formula  system  theory  remark  most stable charge state over the full EF range of the a-InGaZnO4 bandgap [e]
V_O defect in the interface region of a-SiO2 on a-InGaZnO4, interface model 2  1.2 Å into the amorphous InGaZnO4 from interface 1  HSE  one site in one model; shallow levels aren't counted; the defect moves or rebonds away from this site; a nearby site is lower; a lower structure may be missing  2